Simulation summary

amorphous In-Ga-Zn oxide (In:Ga:Zn = 3:1:1), O atom (of those within 4 Å) whose 1s level changes most at interstitial H (charge -1) / HSE06 on r2SCAN geometries (remark: such values missed their lab check; a learned potential made the glass; most sites include a lasting rearrangement of the glass; most sites probably have a lower form) / 16-site mean of the magnitude of C_Q = eQV_zz/h for O-17: 3.95 MHz / min abs(C_Q) of ¹⁷O over 16 sites: 1.97 MHz / upper end of the range of ¹⁷O C_Q magnitudes across 16 sites: 5.32 MHz / SD (1σ) of abs(C_Q) for ¹⁷O over 16 sites: 1.10 MHz